Within DFT-HSE06, F_O in amorphous In-Ga oxide (In:Ga = 3:1) (site: O, original coordination: 3 In (2.14, 2.19, 2.28 Å), Fermi level: CBM, reference states: ½F2 and ½O2) (remark: a learned potential made the glass; not checked against measurements; one site in one model; in a larger cell the conduction band may take its electrons) is found to have a formation energy of the defect in the -1 charge state of 1.76 eV.
Within G0W0 from r2SCAN + r2SCAN relaxation energies, the Mg_B defect in zinc-blende boron phosphide (F-43m, No. 216) (remark: not converged with the cell's size; not checked against measurements) is found to have a charge-state transition level (0/-1) referenced to the VBM of 0.65 eV.
Within r2SCAN+rVV10//rev-vdW-DF2, the reaction MoCp(CO)2(NO)* + H* → Mo(CO)2(NO)* + CpH* on Mo(110) (remark: this method puts whole depositions too far uphill) is found to have an energy change of the surface reaction, each species adsorbed on its own of 0.86 eV.
Within scalar-relativistic MP2, the Kr–Sr pair (neutral atoms, isolated) (energies in the center-of-mass system, collision at zero impact parameter, lowest state found) (remark: not checked against measurements) is found to have a classical turning point at 3000 eV of 0.447 Å.
Within r2SCAN on HSE06 geometries, interstitial F next to interstitial H in monoclinic ZrO2 (P21/c) (charge +1, spin 1/2, about C1 symmetry) is found to have a spin population summed over all F atoms of 0.08 electrons, a spin population summed over all H atoms of 0.00 electrons, a spin population summed over all O atoms of 0.94 electrons and a spin population summed over all Zr atoms of -0.02 electrons.
Within LC-ωPBE-D3(BJ)/SMD//B3LYP-D4, the aqueous cleavage of the Ge-H bond of Ge(GeH3)2(SiH3)-H (a cluster model of SiGe) by OH⁻ (3 further explicit waters, etchant at 1 mol/L, direct path with no adduct) (remark: this method missed its lab check) is found to have a ΔG(separated reactants → reactant complex) at 25 °C of 32.5 kJ mol⁻¹, a ΔG(INT) relative to isolated reactants (bond cleaved, new group on central atom, T = 25 °C) of 127.1 kJ mol⁻¹, a TS2 free energy referenced to the free reactants (H-transfer step, T = 25 °C) of 130.6 kJ mol⁻¹ and a G_rel of the product complex (25 °C, reference: infinitely separated reactants) of 30.2 kJ mol⁻¹.
Within HSE06 on r2SCAN geometries, an O atom (bonded to 2 In and 1 Zn at 2.00 to 2.05 Å) in amorphous In-Ga-Zn oxide (In:Ga:Zn = 1:1:2) (defect-free, quenched sample 5) (remark: such values missed their lab check; a learned potential made the glass; the sign means little, as η is near 1) is found to have a C_Q(¹⁷O) of 2.80 MHz.
Within r2SCAN+rVV10, a C atom (bonded to H, N and C; C-N 1.35 Å, C-C 1.40 Å) of intact adsorbed pyrrole on Al2O3(0001) (α phase, clean surface) (adsorbed at an areal density of 0.73/nm²) is found to have an interatomic distance between bonded C and H atoms of 1.08 Å and a height above the topmost non-hydrogen atom of the adsorbate-free surface of 2.4 Å.
The reaction Cu* + 2 HCOOH(g) → Cu vacancy holding 2 H + Cu(HCOO)2(g) at a top Cu atom (originally bonded to 3 O) on clean CuO(111) slab (1.39 nm² surface cell) was studied in RPBE//r2SCAN+rVV10 (remark: r2SCAN+rVV10 missed its lab check on which materials etch; another spin state is close in energy; its electronic state is in doubt; r2SCAN+rVV10 distorts this crystal's cell), where its ΔE_overall per atom removed equals -0.10 eV.
Within DFT-r2SCAN, HfO2 (P21/c) (baddeleyite structure, axes a < b < c, β = 100°, in tension along [10-1], other stresses relaxed) is found to have a relative change in volume ΔV/V0 under 10.4% tensile strain of 3.4 %, a relative change in volume ΔV/V0 under 11.2% tensile strain of 3.7 % and a relative change in volume ΔV/V0 under 12.5% tensile strain of 4.3 %.
the reaction W(CH3)* + H* → W* + CH4* on W(110) was studied in RPBE//rev-vdW-DF2 (remark: this method puts whole depositions too far uphill), where its energy change of the surface reaction, each species adsorbed on its own equals 0.41 eV.
Within rev-vdW-DF2, the surface reaction Ru(cyclo[C(CH2CH2)CHCHCHCHCH])_ads → Ru_ads + cyclo[C(CH2CH2)CHCHCHCHCH]_ads on Ru(10-15) (remark: this method missed its lab check; the barrier may be too low, as DFT didn't follow the whole path) is found to have an activation energy (Ea) relative to the adsorbed reactant state of 0.99 eV.
Within DFT-HSE06, Ti on Si's site next to a vacancy of C in 4H-SiC (P63mc) (4H polytype, charge +1, spin 1/2, on the hexagonal site of C and the quasi-cubic site of Si, about Cs symmetry, nucleus: Si with 3 C at 1.85 to 1.88 Å, 3.0 Å from the atom with the most spin, mean of 2 alike) (remark: the isotropic part lacks core polarization) is found to have a ²⁹Si isotropic hyperfine coupling constant of -19.4 MHz and a ²⁹Si anisotropic hyperfine parameter b (with A∥ = a + 2b) of -6.06 MHz.
solid Ir2(C14H18)(CO)4 (C14H18 has SMILES CC1=C(C)C2=C(C)C(C)=C(C)C2=C1C) (P21/c molecular crystal with 4 formula units in the primitive unit cell) was studied in rev-vdW-DF2, where its mean Ir–C bond distance equals 2.220 Å, its mean bridged Ir-Ir distance equals 2.958 Å, its closest intermolecular O···H contact equals 2.39 Å, its closest intermolecular C···H contact equals 2.71 Å, its closest intermolecular O···C contact equals 3.04 Å and its closest intermolecular Ir···C contact equals 4.00 Å.
Within LDA on r2SCAN+rVV10 geometries, a (0001) slab in vacuum with 2 cation layers cleaved from bulk wurtzite GaN (space group P6_3mc) ((2×2) surface cell of 35 Å², F⁻ added to the positive face and H⁺ to the negative face, 3 of each) (remark: not checked against measurements; sensitive to the arrangement of H) is found to have a vacuum level (VL) offset of the +P face with respect to the −P face of 3.06 eV.
Within DFT-r2SCAN, a nearest-neighbor Li_i–Zr_Si pair in α-quartz silica (P3_221, No. 154) (charge +1, atom: Zr with 4 O at 1.91 to 1.99 Å, part of the defect) is found to have a ground-state partial charge on zirconium from Bader analysis of 2.63 e.